Calculated properties

Q: What does r2SCAN+SOC give for NbWMn4 (space group P-3m1) (+3% biaxial strain in the (0001) plane, other dimensions held)?
A: The computed VBM–CBM gap is 0.00 eV.

Task: estimate the MGGAC result for Cu2Al3 (space group P-3m1).
Answer: DOS within ~0.2 eV of E_F 0.204 states/eV per atom

Task: estimate the DFT (PBEsol) result for W2Mn3Au (space group P63/mmc).
Answer: ΔH_f 0.16 eV per atom

Task: estimate the r2SCAN+rVV10 result for Mo3Ru3AgAl (space group Pmm2).
Answer: average volume per atom 14.8 Å^3/atom

Q: What does DFT (PBEsol) give for CuZnO2 (space group P3m1)?
A: The spectral reflectance at 589 nm is 9.339 %, the real refractive index (589 nm) is 1.193, the optical constant k at λ = 589 nm is 0.674, the real refractive index (193 nm) is 1.795 and the optical constant k at λ = 193 nm is 0.581.

Q: What does PBEsol+SOC give for CsK2RhO2 (space group I4/mmm) (biaxially strained by +3% in the (001) plane)?
A: The highest spin magnetic moment among all atomic sites is 1.302 μ_B and the maximum absolute site-resolved orbital moment m_orb is 0.023 μ_B.

Q: What does HSE12s give for Ba2Sr2SiGe (space group P-4m2) (remark: doubtful)?
A: The average electron effective mass is 1.02 m_e.

Task: estimate the DFT-LDA result for SbS (space group P63mc) (remark: doubtful).
Answer: DOS within ~0.2 eV of E_F 0.652 states/eV per atom and mean carrier speed at the Fermi energy 5.463 10⁵ m/s